Task: estimate the DFT-r2SCAN result for TlPdF3 (space group P6_3/mmc, hexagonal).
Answer: largest atomic moment 1.27 μB, magnetisation 0.00 T and lead of parallel spins over the best other order -488 meV per magnetic atom

Q: What does DFT-r2SCAN give for LiCa2FeN2 (space group P4_2/mcm, tetragonal)?
A: The largest atomic moment is 2.60 μB, the magnetisation is 0.38 T, the size of the spin polarisation at Fermi level is 93 % and the lead of parallel spins over the best other order is 12 meV per magnetic atom.